Computed values

rev-vdW-DF2//r2SCAN+rVV10 predicts that the etch step *MoOF + *F → MoOF2(g) (the Mo is an adatom, and takes F from the terrace) on Mo(110) with a terrace F density of 8.0 per nm² (lateral cell area of 1.12 nm²) (remark: not checked against measurements) has a reaction energy (to the adsorbed product in its lowest form found) of 0.30 eV.

HSE06 (partly with r2SCAN force constants) + T-matrix and Boltzmann transport gives the point defect As_In in zinc-blende indium(III) phosphide (N_defect = 1e20 cm^-3, charge state +2, free-carrier scattering omitted) (remark: the same calculation in r2SCAN missed its lab check on dopants that give free carriers) a mean phonon-defect scattering rate from the mass change alone (0.5 THz) of 0.0055 ns⁻¹, a mean phonon-defect scattering rate from the mass change alone (1 THz) of 0.11 ns⁻¹, a mean phonon-defect scattering rate from the mass change alone (1.5 THz) of 0.88 ns⁻¹, a mean phonon-defect scattering rate from the mass change alone (2 THz) of 6.2 ns⁻¹ and a mean phonon-defect scattering rate from the mass change alone (3 THz) of 34 ns⁻¹.

transition-state theory on optB88-vdW//r2SCAN+rVV10 (no better than guessing on published processes) predicts that the initial uptake of tetrakis(dimethylamido)hafnium after the inhibitor (dimethylamino)trimethylsilane (100 Pa; a layer with a one-molecule gap in each cell wherever it stays) on bare W(110) versus amorphous Al2O3 with 7.2 OH per nm² (precursor at 10 Pa) (remark: r2SCAN+rVV10 missed its lab check on sticking probabilities; first steps on ideal surfaces, not a film's selectivity; one patch of a glass that a learned potential made; the slab has a lower form; this approach missed its lab check on selectivity; uptake on W(110) may be too high) has a log10 of the uptake rate on W(110) over that on Al2O3 (150 °C) of 0.2.

r²SCAN gives the O_i–Ge_Si complex in diamond cubic silicon (charge 0, C1 but nearly Cs symmetry, local vibrational mode: the highest of 2, an asymmetric Si-O-Si stretch) a harmonic wavenumber of 1153 cm-1, a harmonic wavenumber (64-site cell, one k-point) of 1137 cm-1 and a harmonic wavenumber (¹⁸O in place of ¹⁶O at the defect's O) of 1100 cm-1.